Simulation summary

According to PBEsol+DMFT, a Hf substitutional on Zr in Zr$_{2}$V$_{3}$Mn in R$\bar{3}$m, No. 166 (1 of 8 replaced) has a long-time d-shell moment in the paramagnet (maximum over sites) of 0.295 μ_B and a largest instantaneous d-shell magnetic moment of 1.996 μ_B.

According to r2SCAN+rVV10, a neutral F vacancy (5-fold site) in Rb2CrF5 in P4/mmm (32-atom cell, from the pure elements) has a ΔE$_{f}$ of 5.43 eV.

According to r2SCAN, a neutral vacancy on the Sc sublattice in YSc$_{2}$N in R$\bar{3}$m, No. 166 (supercell size: 36 atoms) has a mean density of states in a window of roughly ±0.4 eV centred on E$_{F}$ of 0.947 states/eV per atom.

At the HISS level, the Ba$_{2}$CN$_{2}$I$_{2}$(010) surface in C2/m, No. 12 (7.1 Å thick film) shows an ionization potential of 5.97 eV.

According to HSE06, a W substitutional on Zr in ZrTa$_{2}$Si$_{2}$ in P4/mbm, No. 127 (1 of 6 replaced) (remark: doubtful: it includes the strain energy of another functional's geometry) has an energy of substitution of 1.86 eV.

At the PBEsol level, a neutral vacancy on the Ga sublattice (site 6 of 6) in Ga$_{6}$Al$_{2}$N$_{5}$P$_{3}$ in Pm, No. 6 (32 atoms per supercell, pure elements as reference) (remark: doubtful) shows a ΔE$_{f}$ of 2.89 eV.

At the MACE-MPA-0 (machine-learned potential) level, In4ZrTe4 in P-1 shows a cell volume per atom of 32.1 Å^3/atom.

According to SevenNet-l3i5 (machine-learned potential), BaNiZnAs$_{2}$ in I$\bar{4}$m2, No. 119 (remark: without LO-TO splitting) has a highest phonon wavenumber at q = 0 (without LO–TO splitting) of 188 cm⁻¹.

At the r2SCAN level, a Cl substitutional on P in TaP in I4$_{1}$md, No. 109 (1 of 18 replaced) shows a lattice parameter a of 3.327 Å, a ⟨d$_{NN}$⟩ (dopant site, 6-fold coordination) of 2.577 Å and a ΔV/V (per-atom volumes) of -0.108 %.

According to MACE-MPA-0 (machine-learned potential), NiAl$_{12}$ in Im$\bar{3}$, No. 204 (remark: without LO-TO splitting) has a highest phonon wavenumber at q = 0 (without LO–TO splitting) of 294 cm⁻¹.

According to r2SCAN, ordered Hf$_{1.5}$Zr$_{0.5}$Ni$_{3}$ in Cm, No. 8 has a heat of formation of -0.39 eV atom⁻¹.

According to vdW-DF, Li$_{12}$As$_{2}$BiP in Imm2, No. 44 has a cell volume per atom of 17.7 Å^3/atom.